Cu3Ge (P-6m2), +0.75% biaxial strain in the (0001) plane by PBEsol => DOS near EF (about ±0.2 eV) 0.287 states/eV per atom, mean magnitude of the group velocity on the Fermi surface 9.793 10⁵ m/s, direction-averaged in-plane stress σip (positive for tension) 1.501 GPa
SiSb (P6/mmm) by PBEsol => DOS near EF (about ±0.2 eV) 0.485 states/eV per atom, mean magnitude of the group velocity on the Fermi surface 13.47 10⁵ m/s
MoAg6 (Fm-3m), [111] axis strained uniaxially by -1.5% by WC => DOS near EF (about ±0.2 eV) 0.508 states/eV per atom, spin polarization near the Fermi level -6.79 %, largest on-site spin moment 2.614 μ_B
W2Mo (P-3m1) by LDA (VWN) => DOS near EF (about ±0.2 eV) 0.524 states/eV per atom, mean magnitude of the group velocity on the Fermi surface 7.536 10⁵ m/s
BiSbTe4 (P-6m2) by PBE => DOS near EF (about ±0.2 eV) 0.688 states/eV per atom
HfSn (P2_13) by LDA => DOS near EF (about ±0.2 eV) 0.846 states/eV per atom
HfTiSi4 (F222), +2% uniaxial strain along [001], other dimensions held by PBE => DOS near EF (about ±0.2 eV) 0.359 states/eV per atom, strain-induced change in total energy 6.934 meV atom⁻¹, uniaxial stress σ (positive in tension) 7.099 GPa
gallium(III) phosphide (P6_3/mmc) by PBE => DOS near EF (about ±0.2 eV) 0.382 states/eV per atom, ΔE relative to the ZB phase 446.6 meV atom⁻¹